Within r²SCAN+U, monoclinic Ca$_{3}$HfO$_{32}$V$_{12}$ [No. 12] is found to have a modulus of rigidity (G) of 45 GPa and a Young's modulus E of 113 GPa.

Within r²SCAN, DyHf4N6 [C2/m] is found to have a modulus of rigidity (G) of 143 GPa and a Young's modulus E of 350 GPa.

Within r²SCAN, G-La2Si2O7 [P21/c] is found to have a modulus of rigidity (G) of 41 GPa and a Young's modulus E of 107 GPa.

trigonal CdIn$_{3}$Sr$_{2}$ [No. 156] was studied in r²SCAN+rVV10, where its modulus of rigidity (G) equals 27 GPa and its Young's modulus E equals 67 GPa.

Within r²SCAN, hexagonal Ga$_{2}$KPt$_{3}$ [No. 191] is found to have a modulus of rigidity (G) of 59 GPa and a Young's modulus E of 153 GPa.

Ga$_{2}$La$_{4}$O$_{9}$ cuspidine was studied in r²SCAN, where its modulus of rigidity (G) equals 49 GPa and its Young's modulus E equals 129 GPa.

orthorhombic Cu$_{3}$Ga$_{8}$Mg$_{3}$ [No. 71] was studied in r²SCAN, where its modulus of rigidity (G) equals 37 GPa and its Young's modulus E equals 95 GPa.

Within r²SCAN, orthorhombic B$_{2}$Ir$_{2}$Y [No. 70] is found to have a modulus of rigidity (G) of 50 GPa and a Young's modulus E of 140 GPa.